{"formula": "monoclinic Ta6O", "sg": "C2/m, No. 12", "case": "at 15 GPa", "xc": "r2SCAN meta-GGA", "lowest zone-centre optic mode frequency (negative when imaginary) [cm⁻¹]": 102.8}
{"formula": "tetragonal MgFePt2", "sg": "P4/mmm, No. 123", "case": "+1% biaxial strain in the (001) plane, other dimensions held", "xc": "r2SCAN meta-GGA", "lowest zone-centre optic mode frequency (negative when imaginary) [cm⁻¹]": 74.12}
{"formula": "trigonal SnIn4S7", "sg": "P-3m1, No. 164", "case": "on the lattice of SnIn4Se7", "xc": "rVV10", "lowest zone-centre optic mode frequency (negative when imaginary) [cm⁻¹]": -129.1}
{"formula": "cubic mercury peroxide", "sg": "Pa-3, No. 205", "case": "at 5 GPa", "xc": "DFT (PBEsol)", "lowest zone-centre optic mode frequency (negative when imaginary) [cm⁻¹]": 26.86}
{"formula": "Cr2AlB", "sg": "P63/mmc", "xc": "SevenNet-0 (machine-learned potential)", "remark": "doubtful: it relaxed to a cell whose proportions differ from the given one's by over 8%", "lowest zone-centre optic mode frequency (negative when imaginary) [cm⁻¹]": 75.08}
{"formula": "monoclinic NbMoSi4", "sg": "C2/m, No. 12", "xc": "PET-OMAD-S (machine-learned potential)", "lowest zone-centre optic mode frequency (negative when imaginary) [cm⁻¹]": 189.0}
{"formula": "tetragonal AuGaTe2", "sg": "I-42d, No. 122", "case": "+3.6% uniaxial strain along [110], other dimensions held", "xc": "MACE-MPA-0 (machine-learned potential)", "lowest zone-centre optic mode frequency (negative when imaginary) [cm⁻¹]": 23.76}
{"formula": "rhombohedral YMn2In", "sg": "R3m, No. 160", "xc": "r2SCAN meta-GGA", "remark": "doubtful: it relaxed to a cell whose proportions differ from the given one's by over 8%", "lowest zone-centre optic mode frequency (negative when imaginary) [cm⁻¹]": 72.18}
{"formula": "monoclinic Pb2Sn2HgTe5", "sg": "Cm, No. 8", "xc": "PET-MAD-S 1.6 (machine-learned potential)", "lowest zone-centre optic mode frequency (negative when imaginary) [cm⁻¹]": 14.85}
{"formula": "rhombohedral Sc3C2", "sg": "R-3m, No. 166", "xc": "DFT (PBEsol)", "lowest zone-centre optic mode frequency (negative when imaginary) [cm⁻¹]": 128.3}
{"formula": "Li2TeIBr5", "sg": "Cm", "case": "+1% uniaxial strain along [100]", "xc": "r²SCAN+D3(BJ)", "lowest zone-centre optic mode frequency (negative when imaginary) [cm⁻¹]": 58.72}
{"formula": "FrLuTe2", "sg": "P63/mmc", "xc": "PET-MAD-S 1.6+D3(BJ) (machine-learned potential)", "lowest zone-centre optic mode frequency (negative when imaginary) [cm⁻¹]": 23.05}
{"formula": "trigonal In5AlP4As2", "sg": "P3m1, No. 156", "case": "+2.4% biaxial strain in the (0001) plane", "xc": "DFT (PBEsol)", "lowest zone-centre optic mode frequency (negative when imaginary) [cm⁻¹]": 31.94}
{"formula": "orthorhombic W2RuNi", "sg": "Pmm2, No. 25", "case": "+2% uniaxial strain along [001], other dimensions held", "xc": "PET-OMat-S (machine-learned potential)", "lowest zone-centre optic mode frequency (negative when imaginary) [cm⁻¹]": 33.84}
{"formula": "tetragonal MnRh2Al3", "sg": "P4/mmm, No. 123", "case": "on the lattice of MnCo2Al3", "xc": "DFT (PBEsol)", "lowest zone-centre optic mode frequency (negative when imaginary) [cm⁻¹]": 147.3}
{"formula": "CuInTe2", "sg": "I-42d", "case": "-1% biaxial strain in the (110) plane", "xc": "r2SCAN meta-GGA", "lowest zone-centre optic mode frequency (negative when imaginary) [cm⁻¹]": 50.18}
{"formula": "Ti2CN4", "sg": "P-3m1", "xc": "DFT-LDA", "lowest zone-centre optic mode frequency (negative when imaginary) [cm⁻¹]": 164.9}
{"formula": "tetragonal Ta2Cr", "sg": "P4/nmm, No. 129", "xc": "GAM", "lowest zone-centre optic mode frequency (negative when imaginary) [cm⁻¹]": 77.52}
{"formula": "rhombohedral ordered In0.4Al0.6P0.8As0.2", "sg": "R3m, No. 160", "xc": "r2SCAN meta-GGA", "lowest zone-centre optic mode frequency (negative when imaginary) [cm⁻¹]": 42.81}
{"formula": "trigonal Sn2Ge7Si3", "sg": "P3m1, No. 156", "case": "+3% shear strain between [1-100] and [11-20]", "xc": "PET-OMat-S (machine-learned potential)", "lowest zone-centre optic mode frequency (negative when imaginary) [cm⁻¹]": 34.70}
{"formula": "tetragonal CsKOsO4", "sg": "I-4, No. 82", "xc": "r²SCAN+D3(BJ)", "lowest zone-centre optic mode frequency (negative when imaginary) [cm⁻¹]": 59.89, "orientationally averaged electronic relative permittivity ε_r,∞": 2.410, "polarization-averaged long-wavelength refractive index": 1.552}
{"formula": "orthorhombic Ni2PtAl3", "sg": "Cmmm, No. 65", "xc": "HSE06 hybrid DFT", "lowest zone-centre optic mode frequency (negative when imaginary) [cm⁻¹]": 94.11}
{"formula": "trigonal MgCd2S3", "sg": "P-3m1, No. 164", "case": "+3% biaxial strain in the (0001) plane", "xc": "DFT (PBEsol)", "lowest zone-centre optic mode frequency (negative when imaginary) [cm⁻¹]": 75.12, "orientationally averaged electronic relative permittivity ε_r,∞": 7.982, "polarization-averaged long-wavelength refractive index": 2.825}
{"formula": "monoclinic Lu4S2TeSeH4", "sg": "C2/m, No. 12", "xc": "r2SCAN meta-GGA", "lowest zone-centre optic mode frequency (negative when imaginary) [cm⁻¹]": 80.46, "orientationally averaged electronic relative permittivity ε_r,∞": 8.191, "polarization-averaged long-wavelength refractive index": 2.862}